First-principles data

| formula | space group | functional | result |
|---|---|---|---|
| lautite (CuAsS) | - | DFT-PBEsol | G 32 GPa; E 86 GPa |
| monoclinic F4 Na2 Pd1 | No. 14 | hybrid DFT (HSE06) | theoretical lowest direct bandgap 3.67 eV; theoretical band gap including spin-orbit coupling 3.61 eV |
| tetragonal Hg4 Mg1 Se5 | No. 82 | r2SCAN+rVV10 | ρ$_{calc}$ 7.15 g/cm³; decomposition energy ΔE$_d$ (compound minus competing phases) 34 meV atom⁻¹; E$_{coh}$ 2.29 eV per atom |
| monoclinic B4 Co3 Fe1(012) surface | No. 6 | RPBE | RPBE adsorption energy of H -0.281 eV; DFT-RPBE CO adsorption energy -1.41 eV; energy of adsorption of H minus that of CO using the Hammer–Hansen–Nørskov revised PBE (RPBE) functional 1.13 eV |
| tetragonal As1 Nb5 Si2(110) surface | No. 140 | r2SCAN+rVV10 | surface energy per unit area 2.5 J m⁻² |
| hexagonal Au1 Er1 Ge1 | No. 186 | DFT (r2SCAN) | V/N 20 A^3/atom |
| orthorhombic Co2 Dy6 Sn1 | No. 71 | r2SCAN+rVV10 | G 29 GPa; E 75 GPa |
| tetragonal SbOBr (antimony oxybromide) | No. 129 | HSE06+D3 | enthalpy of formation -1.0 eV per atom |